Calculations on interstitial Fe (Fe_i) diffusion in magnesia (path: the lowest for long-range travel, charge +2) with r2SCAN (remark: a rival form or path lies close; the supercell may bias an open shell's anisotropy; not checked against measurements) yield a minimum eigenvalue of ΔPij = Pij(saddle) − ⟨Pij(ground state)⟩, averaged over orientations, P being the elastic dipole tensor (positive for expansion) of -5.8 eV, an intermediate principal value of the saddle-point elastic dipole tensor relative to the orientation-averaged ground state (positive = expansive) of 4.2 eV and a max. principal value of the migration dipole tensor, transition state minus orientational average of the ground state (> 0 for expansion) of 4.2 eV.